DFT-r2SCAN predicts that Ti₈CrGa₂ (Immm) has a shear modulus of 58.2 GPa, a Young's modulus of 147 GPa, a Poisson ratio of 0.27, a density of 5.29 g/cm³, a hydrostatic bulk modulus of 103 GPa and a universal anisotropy index of 0.20.
DFT-r2SCAN predicts that PdCu₄Ga₄ (I4/mmm) has a mean Bader basin volume (Pd) of 16.5 Å³, a mean Bader basin volume (Cu) of 12.3 Å³ and a mean Bader basin volume (Ga) of 14.0 Å³.
r²SCAN shifted to the HSE06 gap predicts that HfTa(AsO₄)₃ (R3c) has an onset of direct absorption at 1 per μm of 5.89 eV, a theoretical onset above band gap of 0.12 eV, an onset of direct absorption at 10 per μm of 6.12 eV, a direct absorption at 589 nm of 0.00 per μm and an efficiency of an ideal solar cell 0.5 μm thick by direct absorption of 0.0 %.
DFT-r2SCAN predicts that YRh₄In₃ (P4/mmm) has a reflectance (450 nm) of 49 %, a reflectance (550 nm) of 50 %, a reflectance (633 nm) of 54 % and a reflectance (650 nm) of 55 %.
DFT-HSE06 predicts that SrMnZr2N4 (Cmcm) has a theoretical band gap of 0.23 eV.
r²SCAN+rVV10 gives NaHgAuSe₂ (Pccm) a theoretical least direct gap of 1.75 eV and a theoretical band gap with spin-orbit coupling of 1.43 eV.
r²SCAN+rVV10 shifted to the HSE06 gap predicts that Fr2SiP2 (Ibam) has a refractive index at 589 nm (along a) of 2.60, a refractive index at 589 nm (along b) of 2.61 and a refractive index at 589 nm (along c) of 2.91.
r²SCAN+rVV10 predicts that LiCuPa₂Se₆ (P1) has an energy above hull of 91 meV/atom, a cohesive energy of 4.79 eV/atom, a density of 6.42 g/cm³ and a formation energy with spin-orbit coupling of -1.232 eV/atom.